Calculated properties

When Nb₄C₃N [Pm-3m] is calculated with PET-OMAD-S (machine-learned potential), the heat of formation is -0.77 eV/atom.
We ran SevenNet-0 (machine-learned potential) on intermetallic CuZn₃Sn₂ [Pmm2] (remark: doubtful: it relaxed to a cell whose proportions differ from the given one's by over 8%) and found that its heat of formation is 0.04 eV/atom.
When Sn₄S₄SeTe₃ [Pm] is calculated with optB88-vdW (remark: doubtful: it includes the strain energy of another functional's geometry), the heat of formation is -0.16 eV/atom.
When TiV₃Co₄Si₄ (titanium vanadium cobalt silicide) [Pm] is calculated with PET-OMat-S (machine-learned potential), the heat of formation is -0.65 eV/atom.